{"formula": "nickel germanide(10-10) surface", "sg": "P6/mmm", "case": "5.7 Å thin film", "xc": "PBEsol", "γ_surf [J/m²]": 1.6}
{"formula": "RuNi4Al5(110) surface", "sg": "P4/mmm", "case": "6.2 Å thin film", "xc": "HSE06", "remark": "doubtful: it includes the strain energy of another functional's geometry", "γ_surf [J/m²]": 1.9}